Task: estimate the r2SCAN+rVV10 result for RhAl₁₅Bi₈As₈ (C2).
Answer: crystal density 5.43 g/cm³, decomposition energy ΔE_d (compound minus competing phases) 185 meV atom⁻¹ and cohesive energy 3.54 eV/atom

Q: What does r²SCAN give for CaNi3Al2 (Cmmm)?
A: The crystal density is 5.01 g/cm³, the decomposition energy ΔE_d (compound minus competing phases) is 79 meV atom⁻¹, the cohesive energy is 4.28 eV/atom and the DOS at E_F is 0.58 per eV per atom.

Task: estimate the r²SCAN result for 2H-LiNbS2 (P63/mmc).
Answer: crystal density 4.29 g/cm³, decomposition energy ΔE_d (compound minus competing phases) -61 meV atom⁻¹ and cohesive energy 4.98 eV/atom

Task: estimate the r2SCAN+rVV10 result for AgCuZrTe₃ (C2/m).
Answer: crystal density 6.73 g/cm³, decomposition energy ΔE_d (compound minus competing phases) -6 meV atom⁻¹ and cohesive energy 4.05 eV/atom

Task: estimate the r²SCAN result for Ca₃Pd₆Bi₅ (Pmmn).
Answer: crystal density 9.24 g/cm³, decomposition energy ΔE_d (compound minus competing phases) 15 meV atom⁻¹, cohesive energy 3.63 eV/atom and DOS at E_F 0.35 per eV per atom

Task: estimate the r²SCAN result for Ba2GdInSe5 (Cmc21).
Answer: crystal density 5.67 g/cm³, decomposition energy ΔE_d (compound minus competing phases) -6 meV atom⁻¹ and cohesive energy 4.49 eV/atom

Task: estimate the r²SCAN result for MgHf₄N₅ (I4/m).
Answer: crystal density 11.86 g/cm³, decomposition energy ΔE_d (compound minus competing phases) 17 meV atom⁻¹, cohesive energy 6.99 eV/atom and DOS at E_F 0.19 per eV per atom

Q: What does r²SCAN give for KMgAs (P4/nmm)?
A: The crystal density is 2.86 g/cm³, the decomposition energy ΔE_d (compound minus competing phases) is -123 meV atom⁻¹ and the cohesive energy is 2.66 eV/atom.

Q: What does r²SCAN give for Ba4Nb25O40 (P2/m)?
A: The crystal density is 6.48 g/cm³, the decomposition energy ΔE_d (compound minus competing phases) is 24 meV atom⁻¹, the cohesive energy is 6.78 eV/atom and the DOS at E_F is 0.17 per eV per atom.

Task: estimate the r²SCAN result for Sr₂Au₃Sb (Fmmm).
Answer: crystal density 9.12 g/cm³, decomposition energy ΔE_d (compound minus competing phases) 43 meV atom⁻¹, cohesive energy 3.58 eV/atom and DOS at E_F 0.33 per eV per atom

Q: What does r²SCAN give for MgPtO3 (R3c)?
A: The crystal density is 8.46 g/cm³, the decomposition energy ΔE_d (compound minus competing phases) is 21 meV atom⁻¹ and the cohesive energy is 4.76 eV/atom.

Task: estimate the r2SCAN+rVV10 result for Ag₂HgSnSe₄ (I-4).
Answer: crystal density 6.37 g/cm³, decomposition energy ΔE_d (compound minus competing phases) 11 meV atom⁻¹, cohesive energy 2.94 eV/atom and DOS at E_F 0.00 per eV per atom
Experiment gives Ag2HgSnSe4 (orthorhombic, Pmn21) a density of 6.523 g/cm³ (calculated from X-ray cell).

Task: estimate the r2SCAN+rVV10 result for Janus SnSeS (P3m1).
Answer: crystal density 5.15 g/cm³, decomposition energy ΔE_d (compound minus competing phases) 14 meV atom⁻¹ and cohesive energy 3.55 eV/atom

Task: estimate the r²SCAN result for VFe₆₄Si₆₃ (Pm-3m).
Answer: crystal density 6.89 g/cm³, decomposition energy ΔE_d (compound minus competing phases) 8 meV atom⁻¹, cohesive energy 4.94 eV/atom and DOS at E_F 0.21 per eV per atom

Task: estimate the r²SCAN result for Ba7Co6O19 (C2/m).
Answer: crystal density 6.37 g/cm³, decomposition energy ΔE_d (compound minus competing phases) 43 meV atom⁻¹ and cohesive energy 5.08 eV/atom

Q: What does r2SCANh give for LaTi₇O₁₆ (Immm)?
A: The crystal density is 4.55 g/cm³ and the decomposition energy ΔE_d (compound minus competing phases) is 162 meV atom⁻¹.